Computed values

tetragonal AgBiF₄ [P4/mmm], F vacancy (VF)
functional: r²SCAN with HSE06 band edges
emission width at 300 K (hole capture at charge -1): 0.63 eV

triclinic Rb₂In₂(Te₄O₁₀)(TeO₃)₂ [P1̄], F replacing O (FO), Wyckoff position 2i (0.27, 0.89, 0.15)
functional: r²SCAN with HSE06 band edges
remark: further charges may be stable
emission width at 300 K (hole capture at charge -1): 0.60 eV

orthorhombic SrTiO₃ [Imma], Ti-on-Sr antisite (TiSr)
functional: r²SCAN with HSE06 band edges
remark: further charges may be stable; By its imaginary polar vibration the perfect crystal would distort at 0 K, and these numbers are for the undistorted form
emission width at 300 K (hole capture at charge +1): 0.58 eV

rhombohedral Ga₇Se₁₀ [R32], Br replacing Se (BrSe), Wyckoff 9d, x = 0.59, y = 0, z = 0
functional: r²SCAN+rVV10 with HSE06 band edges
remark: further charges may be stable
emission width at 300 K (hole capture at charge -1): 0.44 eV